When the reaction Mo(C6H6)2 → Mo(C6H6)* + C6H6 at a full inhibitor layer of acetylacetone (enol) (bound by Hacac + NH2* → C5H7O2* + NH3; 3.4 per nm²), less one molecule per cell, on amorphous Si3N4 film surface with NH2 and NH site densities of 4.3 and 4.3 nm⁻², respectively (1.16 nm² cell, gas at 10 Pa) is calculated with transition-state theory on HSE06-D3(BJ)//r2SCAN+rVV10 (remark: not checked against measurements; an unconfirmed saddle; an upper limit; its edge-sharing tetrahedra may be unusually reactive; one patch of a glass that a learned potential made; the slab has a lower form; with estimated vibrations), the log10 of the forward rate constant from the adsorbed state (s⁻¹) at 250 °C is -15.2.
We ran transition-state theory on ωB97M-V//r2SCAN+rVV10 on the reaction Ru(dmbd)(CO)3 → Ru(dmbd)(CO)2* + CO (Ru(dmbd)(CO)3 = tricarbonyl(2,3-dimethylbutadiene)ruthenium) on monoclinic HfO2(-111) hydroxylated to 2.3 OH/nm² at terminal sites and 2.3 OH/nm² at bridging sites (1.31 nm² cell, gas at 10 Pa) (remark: r2SCAN+rVV10 missed its lab check on sticking probabilities; with estimated vibrations) and found that its Arrhenius activation energy Ea with the adsorbed state as initial state, T = 250 °C is 1.42 eV, its log10 of the forward rate constant from the adsorbed state (s⁻¹) at 250 °C is -0.1, its log10 of the backward rate constant (s⁻¹) at 250 °C is 3.8 and its log10 of the reaction probability at 250 °C is -9.4.
We ran transition-state theory on r2SCAN+rVV10 on H2 adsorbed on AlN(0001), with NH2 on three in four of the top Al atoms and NH3 on the rest, carrying the product of N-H* + Ru(dmpd)2 → N-Ru(dmpd)* + Hdmpd (1.00 nm² cell) (remark: not checked against measurements; the polar slab has an unscreened field; the precursor's own reaction is doubtful; the reference surface relaxed to a lower form) and found that its log10 of the attempt frequency for molecular desorption in s⁻¹ at 250 °C is 11.8, its log10 of the molecular desorption rate constant in s⁻¹ at 150 °C is 12.0, its log10 of the molecular desorption rate constant in s⁻¹ at 250 °C is 12.0, its log10 of the molecular desorption rate constant in s⁻¹ at 350 °C is 11.9 and its log10 of the molecular desorption rate constant in s⁻¹ at 450 °C is 11.9.
We ran transition-state theory on optB88-vdW//r2SCAN+rVV10 on the reaction Ru(C6H6)(chd) → Ru(C6H6)* + chd (Ru(C6H6)(chd) = (benzene)(1,3-cyclohexadiene)ruthenium) on TiN(111) surface with a full O monolayer at bulk-continuation N sites, one in three O present as O-H (0.93 nm² cell, gas at 10 Pa) (remark: r2SCAN+rVV10 missed its lab check on sticking probabilities; a structure isn't fully relaxed; crowded by its periodic images; its electronic state is in doubt; with estimated vibrations) and found that its log10(net TOF / s⁻¹) at 150 °C, without competing reactions is -19.2, its log10(net TOF / s⁻¹) at 250 °C, without competing reactions is -15.6, its log10(net TOF / s⁻¹) at 350 °C, without competing reactions is -13.1 and its log10(net TOF / s⁻¹) at 450 °C, without competing reactions is -11.3.
When the reaction Hf(NMe2)4 → Hf(NMe2)3* + NMe2* (Hf(NMe2)4 = tetrakis(dimethylamido)hafnium) at a full inhibitor layer of 1-octanethiol (bound by OctSH → C8H17S* + ½ H2; 5.7 per nm²), less one molecule per cell, on clean (0001) surface of ruthenium (1.57 nm² cell, gas at 10 Pa) is calculated with transition-state theory on r2SCAN+rVV10 (remark: not checked against measurements; from a constrained structure, not a true saddle; the inhibitors move aside, over an unknown barrier; the reference layer relaxed to a lower form; with estimated vibrations), the lg(A/s⁻¹) for the forward reaction of the adsorbed reactant, T = 250 °C is 8.6 and the log10 of the forward rate constant from the adsorbed state (s⁻¹) at 250 °C is -38.1.
When the reaction MoOCl3* + H2 → MoHCl3(OH)* on amorphous TiO2 (4.1 OH per nm²) that has undergone O-H* + MoOCl4 → O-MoOCl3* + HCl (1.46 nm² cell) is calculated with HSE06-D3(BJ)//r2SCAN+rVV10 (remark: not checked against measurements; one patch of a glass that a learned potential made), the activation barrier from the adsorbed state is 1.84 eV, the energy of the transition state with respect to the separated reactants is 1.76 eV and the reaction energy with the products still adsorbed, referenced to the separated reactants is 0.48 eV.
We ran transition-state theory on r2SCAN+rVV10 on the reaction MoF6 → MoF4* + F* + F* at a full inhibitor layer of pyridine (bound by pyridine → C5H4N* + ½ H2; 4.6 per nm²) on bare Mo(110) (1.54 nm² cell, gas at 10 Pa) (remark: not checked against measurements; each molecule is taken to wait as the bound ion; from a constrained structure, not a true saddle; the adsorbed precursor is ionized, so this holds only at about one per cell; the inhibitors move aside, over an unknown barrier; the product can fall back, so it assumes a further step that takes 1 s; the top may be a constrained point on the way into the layer; with estimated vibrations) and found that its log10(net TOF / s⁻¹) at 250 °C, without competing reactions is 1.8, its log10(net TOF / s⁻¹) at 400 °C, without competing reactions is 1.2 and its log10(net TOF / s⁻¹) at 550 °C, without competing reactions is 0.8.
When Mo(CO)6 adsorbed on Si0.5Ge0.5(100) with Si-OH and Ge-H on every dimer, zigzagging between the two sides of the row (1.22 nm² cell) is calculated with r2SCAN+rVV10 (remark: one random arrangement of the alloy), the difference in cell dipole moment, after minus before adsorption (positive if its positive end points outward) is -0.06 e Å, the ZPE correction to E_ads is 0.02 eV and the adsorption entropy ΔS_ads at 250 °C and 1 bar, harmonic approximation is -173 J/(mol K).
When the reaction [C2H6N]* + HfCl4 → Cl* + [C2H6N]HfCl3* at a full inhibitor layer of (dimethylamino)trimethylsilane (bound by SiMe3(NMe2) → SiC3H9* + C2H6N*; 1.2 per nm²) on W(110), with half a layer of O in threefold hollows (2×1) (1.70 nm² cell, gas at 10 Pa) is calculated with transition-state theory on r2SCAN+rVV10 (remark: not checked against measurements; a higher saddle may lie on the way; an unconfirmed saddle; other bonds change too; with estimated vibrations), the Arrhenius activation energy Ea with the adsorbed state as initial state, T = 250 °C is 1.24 eV, the lg(A/s⁻¹) for the forward reaction of the adsorbed reactant, T = 250 °C is 13.1, the log10 of the forward rate constant from the adsorbed state (s⁻¹) at 250 °C is 1.2, the log10 of the backward rate constant (s⁻¹) at 250 °C is -0.4 and the log10 of the forward turnover frequency in s⁻¹ at 250 °C, neglecting the reverse reaction is 1.2.
When the reaction MoOCl4 → MoOCl3* + Cl* (opening one of the surface's Si-O bonds) on amorphous SiO2 surface with 4.1 F atoms per nm² (1.45 nm² cell, gas at 10 Pa) is calculated with transition-state theory on ωB97M-V//r2SCAN+rVV10 (remark: r2SCAN+rVV10 missed its lab check on sticking probabilities; a higher saddle may lie on the way; one patch of a glass that a learned potential made; the slab has a lower form; with estimated vibrations), the log10 of the forward rate constant from the adsorbed state (s⁻¹) at 250 °C is -0.5.
When tricarbonyl(trimethylenemethane)ruthenium adsorbed on a full inhibitor layer of aniline (bound by aniline + OH* → C6H6N* + H2O; 3.6 per nm²), less one molecule per cell, on OH-terminated wz-CoO(0001), 5.7 bridge-bonded OH per nm², a model for cobalt's native oxide (1.40 nm² cell) is calculated with transition-state theory on r2SCAN+rVV10 (remark: not checked against measurements; with estimated vibrations), the activation energy of non-dissociative desorption at 250 °C (Arrhenius) is 0.58 eV, the log10 of the attempt frequency for molecular desorption in s⁻¹ at 250 °C is 17.6, the log10 of the molecular desorption rate constant in s⁻¹ at 150 °C is 10.7, the log10 of the molecular desorption rate constant in s⁻¹ at 250 °C is 12.0 and the log10 of the molecular desorption rate constant in s⁻¹ at 350 °C is 12.9.
When the reaction MoCl5 → MoCl4* + Cl* at a full inhibitor layer of butanethiol (bound by BuSH → C4H9S* + ½ H2; 6.5 per nm²) on bare NiAl(110) (0.92 nm² cell, gas at 10 Pa) is calculated with transition-state theory on r2SCAN+rVV10 (remark: not checked against measurements; a higher saddle may lie on the way; a surface atom is drawn up, over an unknown barrier; an unconfirmed saddle; the adsorbed precursor is ionized, so this holds only at about one per cell; the inhibitors move aside, over an unknown barrier; the product can fall back, so it assumes a further step that takes 1 s; with estimated vibrations), the log10(net TOF / s⁻¹) at 250 °C, without competing reactions is -17.4, the log10(net TOF / s⁻¹) at 400 °C, without competing reactions is -16.6 and the log10(net TOF / s⁻¹) at 550 °C, without competing reactions is -16.1.
We ran optB88-vdW//r2SCAN+rVV10 on the reaction CCTBA → Co2(CO)5(C6H10)* + CO* (CCTBA = dicobalt hexacarbonyl tert-butylacetylene) at a full inhibitor layer of aniline (bound by aniline → C6H6N* + ½ H2; 5.4 per nm²), less one molecule per cell, on clean (111) surface of copper (1.48 nm² cell) (remark: not checked against measurements; a product has no bond to the surface, and might desorb; a surface atom is drawn up, over an unknown barrier) and found that its reaction energy with the products still adsorbed, referenced to the separated reactants is 0.85 eV.
We ran HSE06-D3(BJ)//r2SCAN+rVV10 on the reaction [C4H9S]* + MoCl5 → Cl* + [C4H9S]MoCl4 at a full inhibitor layer of butanethiol (bound by BuSH + NH2* → C4H9S* + NH3; 3.4 per nm²), less one molecule per cell, on Si(100)-(2×1), with one NH2 and one H on each dimer, and every NH2 on the same side of the row (1.18 nm² cell) (remark: not checked against measurements; its electronic state is in doubt) and found that its reaction energy with the products still adsorbed, referenced to the separated reactants is -1.37 eV.
When the reaction HfCp2Cl2 → Hf(C5H5)Cl2* + C5H5* (HfCp2Cl2 = dichlorobis(cyclopentadienyl)hafnium) on bare cubic TaN(100), distorted (1.54 nm² cell) is calculated with r2SCAN+rVV10 (remark: not checked against measurements; a structure isn't fully relaxed; the ideal slab's distortion is peculiar to this cell), the adsorbed-product state energy with respect to the isolated reactants (with annealing of the surface) is -2.90 eV.
When the reaction C4H10O3P* + H* → BuPO3H2 at a full inhibitor layer of butylphosphonic acid (bound by BuPO3H2 + OH* → PC4H10O3* + H2O; 1.4 per nm²) on a-WO3 surface (4.1 OH nm⁻²) representing the native oxide of tungsten (1.46 nm² cell) is calculated with optB88-vdW//r2SCAN+rVV10 (remark: r2SCAN+rVV10 missed its lab check on layers' densities and losses; one patch of a glass that a learned potential made; the reference surface relaxed to a lower form), the activation barrier is 0.16 eV, the E_rxn, adsorbed final state is 0.14 eV, the energy change of reaction, with the gaseous product released from the surface is 2.67 eV and the energy required to desorb the gaseous product is 2.53 eV.